LAK gives Heusler MnNi2Sb [Fm-3m] a density of electronic states g(E) within roughly 0.4 eV on either side of the Fermi level of 0.464 states/eV per atom, an electron spin polarization in an energy window around E_F of -18.35 % and a maximum spin magnetic moment on a single atom of 3.887 μB. DFT (PBEsol) predicts that a neutral Ti vacancy (11-fold site) in Ti2Ga [P63/mmc] (36-atom cell) has a density of electronic states g(E) within roughly 0.4 eV on either side of the Fermi level of 1.079 states/eV per atom. r2SCAN meta-GGA predicts that a Lu substitutional on La (LuLa) in LaY3Se4 [Pm-3m] (substituted fraction x = 1/4) has a density of electronic states g(E) within roughly 0.4 eV on either side of the Fermi level of 0.521 states/eV per atom. DFT (PBE) gives Fe4PbAs [P4mm] a density of electronic states g(E) within roughly 0.4 eV on either side of the Fermi level of 0.782 states/eV per atom, an electron spin polarization in an energy window around E_F of -20.98 % and a maximum spin magnetic moment on a single atom of 2.522 μB. DFT-LDA predicts that the neutral Y vacancy (VY) in YScFe4 [F-43m] (periodic cell with 24 atoms) has a density of electronic states g(E) within roughly 0.4 eV on either side of the Fermi level of 1.068 states/eV per atom, an electron spin polarization in an energy window around E_F of -17.65 %, a net spin magnetization integrated over the cell of 22.23 μB and a maximum spin magnetic moment on a single atom of 1.722 μB. DFT (PBE) gives neutral antisite Si on the C sublattice (SiC) in CSi7 [Amm2] (periodic cell with 32 atoms) a density of electronic states g(E) within roughly 0.4 eV on either side of the Fermi level of 0.074 states/eV per atom. r2SCAN meta-GGA gives TiCrC2 [R-3m] a density of electronic states g(E) within roughly 0.4 eV on either side of the Fermi level of 0.532 states/eV per atom. DFT (PBEsol) gives W substituting for Nb in HfNbN2 [P-6m2] (25% W) a density of electronic states g(E) within roughly 0.4 eV on either side of the Fermi level of 0.352 states/eV per atom.